Simulation summary

r2SCAN meta-GGA predicts that O interstitial in an electrode/dielectric/electrode stack of (010)-oriented monoclinic HfO2 between Mo(110) (interface 1, 3.5 Å between the defect and the outermost electrode plane, in m-phase HfO2, 9.4·10¹³ cm⁻²) (remark: one site in one model; the defect moves or rebonds away from this site; only one void was searched; not checked against measurements) has an E_form (EF = electrode Fermi level, μ referenced to molecular O2) of -4.69 eV.
HSE06 hybrid DFT predicts that Cl interstitial in an electrode/dielectric/electrode stack of amorphous HfO2 between TiN(001) (d = 2.3 Å from the electrode's outermost plane, interface 1, 8.6×10¹³ cm^-2) (remark: one site in one model; the defect moves or rebonds away from this site; includes a wider rearrangement of the stack; not checked against measurements) has an E_form (EF = electrode Fermi level, μ referenced to molecular Cl2) of -0.55 eV.
HSE06 hybrid DFT predicts that Al_Ta in the TiN(001)/a-Ta2O5/TiN(001) stack with 5.2 excess O per nm² (interface #1, 10.0 Å from the electrode's outermost atomic layer, in amorphous Ta2O5, CN = 7 (O), 8.6×10¹³/cm²) (remark: one site in one model; includes a wider rearrangement of the stack; a lone defect's would differ; a hybrid's energy for a metal is a doubtful reference; not checked against measurements) has a formation energy at the electrode's Fermi level (against fcc Al and bcc Ta) of 1.47 eV.